First-principles data

formula	symmetry	case	functional	remark	mean electron effective mass [m_e]
tetragonal Zn₂CdBe₂Se₅	I4̄m2	-	TASK	-	0.23
SnPt2O6	C2/m	+4.5% shear strain between [001] and [010]	r2SCAN+D3(BJ)	doubtful	1.17
triclinic C₁₀H₂₂MnN₄O₁₆P₄	P1̄	P = 2.5 GPa	HSE06	doubtful	6.63
monoclinic Zn₂SSe	Cm	+1% [100] uniaxial strain	MS2	-	0.16
cubic TaPb₂ScO₆	-	P = 6 GPa	HSE06	-	0.27
monoclinic C₄H₉N₅	C2/c	under biaxial strain of -1% in the (001) plane	r2SCAN+D3(BJ)	-	3.91
triclinic C₃₀H₂₀	P1̄	P = 1 GPa	r2SCAN+D4	doubtful: the cell isn't fully relaxed	2.95
orthorhombic Na₄ZnMgSi₂Se₈	Amm2	P = 2 GPa	HSE06	-	0.23